- amorphous In-Ga-Zn-O (In:Ga:Zn = 2:3:1), Zn atom (bonded to 4 O at 1.88 to 2.31 Å), non-defective cell, melt-quench realization 5: r2SCAN with semicore states (remark: such values missed their lab check; a learned potential made the glass) C_Q(⁶⁷Zn) 38.4 MHz
- amorphous In-Ga-Zn-O (In:Ga:Zn = 2:1:1), Zn atom (bonded to 4 O; 3.30 Å from the defect) at interstitial H (charge +1; as a hydroxyl; nearest metals Zn at 2.6 Å, In at 2.7 Å, In at 3.0 Å, In at 3.0 Å and In at 3.0 Å): LAK on r2SCAN geometries (remark: such values missed their lab check; a learned potential made the glass; includes a lasting rearrangement of the glass) C_Q(⁶⁷Zn) 16.7 MHz
- amorphous In-Ga-Zn-O (In:Ga:Zn = 1:3:6), Zn atom (bonded to 5 O; to 4 O without the defect; 2.64 Å from the defect) at interstitial H (charge -1; as a hydroxyl; nearest metals Zn at 2.3 Å, Zn at 2.4 Å, Ga at 2.6 Å, Zn at 2.6 Å and In at 3.0 Å): LAK on r2SCAN geometries (remark: such values missed their lab check; a learned potential made the glass; metals trap two of the electrons, and in HSE06 such forms are almost never as stable as charge +1; includes a lasting rearrangement of the glass) C_Q(⁶⁷Zn) 33.2 MHz
- amorphous ternary oxide containing indium and zinc in a mole ratio of 1 to 2, Zn atom (bonded to 4 O; 2.94 Å from the defect) at interstitial H (charge +1; as a hydroxyl; nearest metals Zn at 2.3 Å, Zn at 2.5 Å, Zn at 2.5 Å, In at 2.6 Å and Zn at 2.7 Å): r2SCAN (remark: such values missed their lab check; a learned potential made the glass; the sign means little, as η is near 1) C_Q(⁶⁷Zn) 16.1 MHz, asymmetry ηQ of the quadrupole coupling tensor 0.93
- amorphous ternary oxide containing indium and zinc in a mole ratio of 1 to 3, Zn atom (bonded to 4 O; 2.25 Å from the defect) at an O vacancy (charge +2; the missing O was bonded to 4 Zn; nearest metals Zn at 2.2 Å, Zn at 2.4 Å, Zn at 2.5 Å, Zn at 2.8 Å and Zn at 3.5 Å): LAK on r2SCAN geometries (remark: such values missed their lab check; a learned potential made the glass) C_Q(⁶⁷Zn) 25.9 MHz
- amorphous In-Ga-Zn-O (In:Ga:Zn = 5:1:3), Zn atom (bonded to 4 O at 1.97 to 2.04 Å), non-defective cell, melt-quench realization 5: r2SCAN with semicore states (remark: such values missed their lab check; a learned potential made the glass; the sign means little, as η is near 1) C_Q(⁶⁷Zn) -10.4 MHz
- amorphous ternary oxide containing indium and zinc in a mole ratio of 1 to 5, Zn atom (with a share of the trapped electrons; neighbours O at 2.01, 2.01 and 2.04 Å; nearest metal Zn at 2.60 Å; 1.99 Å from the defect) at an O vacancy (charge 0; the missing O was bonded to 1 In and 3 Zn; nearest metals Zn at 1.7 Å, Zn at 1.9 Å, Zn at 2.0 Å, In at 2.6 Å and Zn at 3.1 Å): LAK on r2SCAN geometries (remark: such values missed their lab check; a learned potential made the glass; it may ionize in a larger cell) C_Q(⁶⁷Zn) 12.5 MHz, asymmetry ηQ of the quadrupole coupling tensor 0.33
- amorphous ternary oxide containing gallium and zinc in a mole ratio of 2 to 1, Zn atom (neighbours O at 1.87, 1.89 and 1.91 Å; nearest metal Ga at 2.91 Å; 3.47 Å from the defect) at an O vacancy (charge +2; the missing O was bonded to 3 Ga; nearest metals Ga at 1.9 Å, Ga at 1.9 Å, Ga at 2.1 Å, Ga at 3.2 Å and Zn at 3.5 Å): HSE06 on r2SCAN geometries (remark: such values missed their lab check; a learned potential made the glass; includes a lasting rearrangement of the glass) C_Q(⁶⁷Zn) 53.9 MHz, asymmetry ηQ of the quadrupole coupling tensor 0.25
- amorphous ternary oxide containing gallium and zinc in a mole ratio of 1 to 1, Zn atom (bonded to 5 O at 1.95 to 2.33 Å), non-defective cell, melt-quench realization 6: r2SCAN with semicore states (remark: such values missed their lab check; a learned potential made the glass) C_Q(⁶⁷Zn) 17.1 MHz
- amorphous In-Ga-Zn oxide (In:Ga:Zn = 1:4:1), Zn atom (bonded to 3 O; to 4 O without the defect; 1.80 Å from the defect) at an O vacancy (charge 0; the missing O was bonded to 1 In, 2 Ga and 1 Zn; nearest metals Ga at 1.5 Å, Zn at 1.8 Å, In at 2.3 Å, Ga at 2.8 Å and Zn at 3.1 Å): LAK on r2SCAN geometries (remark: such values missed their lab check; a learned potential made the glass) C_Q(⁶⁷Zn) -11.2 MHz
- amorphous In-Ga-Zn oxide (In:Ga:Zn = 1:1:2), Zn atom (bonded to 4 O at 1.95 to 2.07 Å), defect-free, quenched sample 8: LAK on r2SCAN geometries (remark: such values missed their lab check; a learned potential made the glass) C_Q(⁶⁷Zn) -20.5 MHz
- amorphous In-Ga-Zn-O (In:Ga:Zn = 5:1:6), Zn atom (bonded to 4 O; 2.19 Å from the defect) at an O vacancy holding one H (charge +1; as H on metal; the missing O was bonded to 4 Zn; nearest metals Zn at 1.9 Å, Zn at 1.9 Å, Zn at 1.9 Å, Zn at 2.2 Å and Ga at 3.4 Å): r2SCAN (remark: such values missed their lab check; a learned potential made the glass) C_Q(⁶⁷Zn) 34.2 MHz, asymmetry ηQ of the quadrupole coupling tensor 0.17
- amorphous In-Ga-Zn-O (In:Ga:Zn = 3:1:1), Zn atom (bonded to 4 O; 2.66 Å from the defect) at an O vacancy (charge +2; the missing O was bonded to 3 In and 1 Zn; nearest metals In at 2.5 Å, In at 2.6 Å, Zn at 2.7 Å, In at 2.9 Å and In at 3.4 Å): r2SCAN (remark: such values missed their lab check; a learned potential made the glass) C_Q(⁶⁷Zn) -38.9 MHz, asymmetry ηQ of the quadrupole coupling tensor 0.51
- amorphous ternary oxide containing gallium and zinc in a mole ratio of 1 to 2, Zn atom (bonded to 4 O; 3.43 Å from the defect) at interstitial H (charge +1; as a hydroxyl; nearest metals Zn at 2.2 Å, Ga at 2.5 Å, Zn at 2.5 Å, Zn at 2.9 Å and Ga at 3.0 Å): LAK on r2SCAN geometries (remark: such values missed their lab check; a learned potential made the glass) C_Q(⁶⁷Zn) 29.7 MHz
- amorphous In-Ga-Zn-O (In:Ga:Zn = 1:3:2), Zn atom (neighbours O at 1.90, 1.95, 1.96 and 2.05 Å; nearest metal Ga at 2.79 Å; 2.31 Å from the defect) at an O vacancy (charge +2; the missing O was bonded to 1 In, 2 Ga and 1 Zn; nearest metals In at 2.1 Å, Zn at 2.3 Å, Ga at 2.4 Å, Ga at 2.4 Å and In at 2.8 Å): LAK on r2SCAN geometries (remark: such values missed their lab check; a learned potential made the glass) C_Q(⁶⁷Zn) 28.7 MHz, asymmetry ηQ of the quadrupole coupling tensor 0.49
- amorphous In-Ga-Zn-O (In:Ga:Zn = 4:2:3), Zn atom (bonded to 4 O; 2.33 Å from the defect) at an O vacancy with one H 3.4 Å away (charge -1; as H on metal; the missing O was bonded to 1 In, 1 Ga and 2 Zn; the metals nearest to the vacant site are In at 1.4 Å, In at 2.1 Å, In at 2.1 Å, Zn at 3.0 Å and Ga at 3.4 Å): LAK on r2SCAN geometries (remark: such values missed their lab check; a learned potential made the glass; metals trap two of the electrons, and in HSE06 such forms are almost never as stable as charge +1) C_Q(⁶⁷Zn) 32.5 MHz
- amorphous ternary oxide containing gallium and zinc in a mole ratio of 1 to 5, Zn atom (bonded to 5 O at 1.98 to 2.16 Å), non-defective cell, melt-quench realization 5: r2SCAN with semicore states (remark: such values missed their lab check; a learned potential made the glass) C_Q(⁶⁷Zn) 28.5 MHz
- amorphous In-Ga-Zn-O (In:Ga:Zn = 1:1:4), Zn atom (bonded to 4 O; 3.74 Å from the defect) at an O vacancy with one H 4.2 Å away (charge -1; as H on metal; the missing O was bonded to 4 Zn; the metals nearest to the vacant site are Zn at 1.5 Å, Zn at 1.7 Å, In at 2.1 Å, Zn at 2.7 Å and Zn at 3.3 Å): r2SCAN (remark: such values missed their lab check; a learned potential made the glass; it may ionize in a larger cell; metals trap two of the electrons, and in HSE06 such forms are almost never as stable as charge +1) C_Q(⁶⁷Zn) -14.7 MHz, asymmetry ηQ of the quadrupole coupling tensor 0.70
- amorphous In-Ga-Zn-O (In:Ga:Zn = 4:1:1), Zn atom (bonded to 4 O; 3.83 Å from the defect) at an O vacancy (charge 0; the missing O was bonded to 4 In; nearest metals In at 1.6 Å, In at 1.9 Å, In at 2.0 Å, In at 2.7 Å and In at 3.6 Å): LAK on r2SCAN geometries (remark: such values missed their lab check; a learned potential made the glass) C_Q(⁶⁷Zn) -15.7 MHz
- amorphous In-Zn oxide (In:Zn = 2:1), Zn atom (bonded to 4 O; 2.86 Å from the defect) at interstitial H (charge -1; as H on metal; nearest metals In at 1.8 Å, In at 1.9 Å, Zn at 2.9 Å, In at 3.0 Å and In at 3.2 Å): LAK on r2SCAN geometries (remark: such values missed their lab check; a learned potential made the glass; usually not the lowest form at this charge) C_Q(⁶⁷Zn) -23.0 MHz
- amorphous ternary oxide containing gallium and zinc in a mole ratio of 5 to 1, Zn atom (bonded to 4 O at 1.94 to 2.06 Å), non-defective cell, melt-quench realization 5: LAK on r2SCAN geometries (remark: such values missed their lab check; a learned potential made the glass) C_Q(⁶⁷Zn) -14.6 MHz
- amorphous In-Ga-Zn-O (In:Ga:Zn = 2:1:3), Zn atom (bonded to 4 O at 1.91 to 2.16 Å), non-defective cell, melt-quench realization 7: r2SCAN with semicore states (remark: such values missed their lab check; a learned potential made the glass; the sign means little, as η is near 1) C_Q(⁶⁷Zn) -13.9 MHz
- InGaZnO4 (amorphous), Zn atom (bonded to 3 O; 3.94 Å from the defect) at an O vacancy (charge +2; the missing O was bonded to 3 In; nearest metals In at 2.1 Å, In at 2.2 Å, In at 2.4 Å, Ga at 3.2 Å and In at 3.3 Å): HSE06 on r2SCAN geometries (remark: such values missed their lab check; a learned potential made the glass) C_Q(⁶⁷Zn) 53.4 MHz
- amorphous ternary oxide containing indium and zinc in a mole ratio of 1 to 1, Zn atom (bonded to 6 O; 3.74 Å from the defect) at an O vacancy with one H 2.3 Å away (charge -1; as H on metal; the missing O was bonded to 1 In and 3 Zn; the metals nearest to the vacant site are In at 1.9 Å, Zn at 2.0 Å, Zn at 2.2 Å, Zn at 2.2 Å and In at 3.0 Å): HSE06 on r2SCAN geometries (remark: such values missed their lab check; a learned potential made the glass; it may ionize in a larger cell; metals trap two of the electrons, and in HSE06 such forms are almost never as stable as charge +1) C_Q(⁶⁷Zn) 10.8 MHz